Computed values

Ag1 Pt4 Y1 [F-43m, cubic] | PBEsol | mass density 15.56 g/cm³ | average distance from each atom to its closest neighbor 2.787 Å | unit-cell parameter a 7.471 Å | average nearest-neighbor distance at the 16-coordinate Y site 3.133 Å
Au4Co3IrTe8 [R-3m] | r²SCAN-L | near-Fermi-level density of states (DOS, window half-width ≈ 0.4 eV) 0.310 states/eV per atom
Ru3RhCo6 [P3m1], +4.5% uniaxial strain along [1-100] | r2SCAN | total magnetic moment per atom 1.07 μB per atom
Ga2Al4N3As3 [Cm], -2% uniaxial strain along [010] | r2SCAN | volume 15.9 Å³/atom
Cd1 Se1 Sn1 Te1 [I-4m2, tetragonal], on the lattice of SnPbSeTe | PBEsol | theoretical E_g 0.00 eV
Bi1 Mo1 N2 [R-3m, rhombohedral] | MACE-MPA-0 (machine-learned potential) (remark: doubtful: it relaxed to a cell whose proportions differ from the given one's by over 8%) | C11 141.7 GPa | C12 94.08 GPa | C13 116.0 GPa | C33 240.1 GPa | C44 -27.84 GPa
C1 Ge5 Pb1 Si4 Sn1 [R3, rhombohedral], +2.4% biaxial strain in the (0001) plane | r2SCAN | theoretical E_g 0.00 eV
Cd5 Se7 Zn2 [R3m, rhombohedral], +0.5% biaxial strain in the (0001) plane | PBEsol | electron effective mass 0.06 m₀
B1 Fe6 Si2 [P-62m, hexagonal] | LDA | near-Fermi-level density of states (DOS, window half-width ≈ 0.2 eV) 0.766 states/eV per atom | DOS spin polarization near E_F -38.11 % | maximum local spin moment 2.089 μB
Ag1 Rh7 [Fm-3m, cubic], -2.4% biaxial strain in the (001) plane | PBEsol | near-Fermi-level density of states (DOS, window half-width ≈ 0.2 eV) 1.509 states/eV per atom | strain energy 19.96 meV/atom | half-trace of the in-plane stress tensor (compression negative) -9.873 GPa
ordered InSb0.2As0.8 [I4/mmm, tetragonal], at 0.5 GPa | PET-OMAD-S (machine-learned potential) | volume 23.5 Å³/atom
uranium antimonide (USb) [Pm-3m, cubic] | rVV10 | near-Fermi-level density of states (DOS, window half-width ≈ 0.2 eV) 1.441 states/eV per atom | average Fermi velocity 1.288 10⁵ m/s | DOS spin polarization near E_F 82.27 % | G_VRH 29.03 GPa | VRH-averaged elastic modulus E 77.30 GPa | C11 121.8 GPa
ordered Sn0.5Ge0.5S0.5Se0.5 [Pm, monoclinic], +0.75% shear strain between [100] and [001] | HSE06 | theoretical min. direct gap 1.004 eV | m_h* (harmonic average over directions) 0.748 m₀
C14H8Hg2I4S6 [P-1], +2.25% biaxial strain in the (001) plane, other dimensions held | rVV10 | theoretical min. direct gap 1.755 eV
LaGaN2 [P3121], -2.4% uniaxial strain along [0001] | HSE06 | electron effective mass 0.98 m₀
Mn1 Rh5 [P-3m1, trigonal] | SevenNet-l3i5 (machine-learned potential) | formation energy -0.04 eV atom⁻¹
L21 GdAg2In, +6.75% shear strain between [110] and [001] | HSE06 | theoretical E_g 0.00 eV
Cr1 N2 Ti3 [Imma, orthorhombic] | SevenNet-l3i5 (machine-learned potential) | volume 11.8 Å³/atom
CaSnSb2O8 [C2/m] | HSE06 | theoretical min. direct gap 2.479 eV
Ba2 Lu1 O6 W1 [P4/mmm, tetragonal], -1% uniaxial strain along [100] | MACE-MPA-0 (machine-learned potential) | volume 15.1 Å³/atom
Cd2 Ga1 Li1 S1 Se3 [Cc, monoclinic] | HSE06 | energy difference ΔE with respect to the Cm arrangement having 67% dissimilar-atom pairs 40.56 meV/atom
Co2 Nb1 [P63/mmc, hexagonal], +1.6% biaxial strain in the (0001) plane | rVV10 | total magnetic moment per atom 0.29 μB per atom
Cu1 Ga4 Mn1 Se8 [R3m, rhombohedral] | r2SCAN | formation energy -0.58 eV atom⁻¹
Al3 Cu6 Nb1 Ti2 [P4/mmm, tetragonal], -1.5% biaxial strain in the (001) plane | r2SCAN (remark: doubtful) | volume 13.5 Å³/atom